{"compound": "Ni2InSn2", "space_group": "Pmmn", "system": "(100) surface, 8.8 Å film", "method": "r²SCAN+rVV10", "surface energy per unit area [J m-2]": 0.9}
{"compound": "HfTi2SiO8", "space_group": "Cmm2", "system": "(100) surface, 9.6 Å film", "method": "hybrid DFT (HSE06)", "surface energy per unit area [J m-2]": 0.9}
{"compound": "MnFeGa", "space_group": "I4mm", "system": "(110) surface, 3.7 Å film", "method": "DFT (r2SCAN)", "remark": "doubtful", "surface energy per unit area [J m-2]": 1.5}
{"compound": "CrP4", "space_group": "C2/c", "system": "(001) surface, 5.3 Å film", "method": "HISS", "remark": "doubtful: it includes the strain energy of another functional's geometry", "surface energy per unit area [J m-2]": 1.3}
{"compound": "Ru", "space_group": "R-3m", "system": "(0001) slab, 4.3 Å film", "method": "DFT (r2SCAN)", "surface energy per unit area [J m-2]": 2.6}
{"compound": "TiRh5", "space_group": "Cmmm", "system": "(100) slab, 5.7 Å film", "method": "hybrid DFT (HSE06)", "remark": "doubtful: it includes the strain energy of another functional's geometry", "surface energy per unit area [J m-2]": 2.7}
{"compound": "VNi3", "space_group": "Pmmn", "system": "(100) slab, 8.1 Å film", "method": "HSE12", "remark": "doubtful: it includes the strain energy of another functional's geometry", "surface energy per unit area [J m-2]": 2.4}
{"compound": "Pd8AuZn2", "space_group": "C2/m", "system": "(001) slab, 11.8 Å film", "method": "HISS", "remark": "doubtful: it includes the strain energy of another functional's geometry", "surface energy per unit area [J m-2]": 1.6}